DFT results

compound  space group  system  method  phonon-limited resistivity at 77 K by Ziman's formula [μΩ cm]
Mo<sub>5</sub>Ta<sub>6</sub>Ti  Cmmm, orthorhombic  -  the Boltzmann equation for a metal (r2SCAN, scaled by Ziman's formula, with PBEsol's spin-orbit correction)  3.25
Re<sub>2</sub>C  R3m, rhombohedral  spin-orbit: if heavy  the Boltzmann equation for a metal (r2SCAN, scaled by Ziman's formula, with PBEsol's spin-orbit correction)  2.32